{"formula": "MoS2Se2V", "sg": "#187", "case": "neutral antisite selenium on the sulfur sublattice, 24-atom simulation cell", "xc": "rVV10", "density of states within about 0.4 eV of the Fermi level [states/eV per atom]": 0.388, "spin polarisation near the Fermi level [%]": -27.83, "net spin moment of the cell [μB]": 3.22, "largest spin moment on one atom [μB]": 0.790}
{"formula": "ScVCr2O6", "sg": "R3", "case": "Zn substituting for Cr (site 1 of 2), 1 in 8", "xc": "DFT (r2SCAN)", "remark": "doubtful", "substitution energy [eV]": 1.9}
{"formula": "InAlTe3", "sg": "P21/c", "case": "(010) surface, 16.2 Å film", "xc": "r2SCAN+rVV10", "ionization potential [eV]": 5.7}
{"formula": "ZrPd3", "sg": "I4/mmm", "case": "(100) surface, 5.9 Å film", "xc": "PET-OMat-S (machine-learned potential)", "surface energy [J/m²]": 1.8}
{"formula": "Co2Ni7Pd2Pt", "sg": "#107", "xc": "PET-OMat-S (machine-learned potential)", "shear modulus (Hill average) [GPa]": 83.88, "Young's modulus (Hill average) [GPa]": 219.4, "highest zone-centre vibration of the computed cell [cm⁻¹]": 265.6, "Poisson's ratio (Hill average)": 0.308, "longitudinal speed of sound in a polycrystal [km/s]": 5.301, "transverse speed of sound in a polycrystal [km/s]": 2.792}
{"formula": "Mg3Pd2RhY3", "sg": "#157", "case": "neutral interstitial magnesium, 27-atom host supercell, chemical potentials taken from the elemental phases", "xc": "DFT (PBEsol)", "defect formation energy [eV]": 2.8}
{"formula": "rhombohedral lanthanum gallate", "sg": "#167", "case": "neutral missing lanthanum atom, 30-atom simulation cell", "xc": "DFT (PBEsol)", "net spin moment of the cell [μB]": 2.998, "largest spin moment on one atom [μB]": 0.377}
{"formula": "Cr3Mn3O8", "sg": "C2/m", "case": "neutral O vacancy (site 2 of 3), 28-atom cell, from the pure elements", "xc": "hybrid DFT (HSE06)", "remark": "not the ground state", "defect formation energy [eV]": 5.1}
{"formula": "AuBaMg2Si", "sg": "#42", "xc": "DFT (r2SCAN)", "volume [Å³ per atom]": 24}
{"formula": "IrSiY", "sg": "#62", "xc": "TASK", "density of states within about 0.4 eV of the Fermi level [states/eV per atom]": 0.323}
{"formula": "WMo", "sg": "Amm2", "case": "neutral Mo-on-W antisite (site 3 of 3), 36-atom cell", "xc": "hybrid DFT (HSE06)", "density of states within about 0.4 eV of the Fermi level [states/eV per atom]": 0.428}
{"formula": "Hg2SeTe3Zn2 (11-20)", "sg": "#156", "case": "4.4 Å thick film", "xc": "EV93", "ionization potential [eV]": 5.1}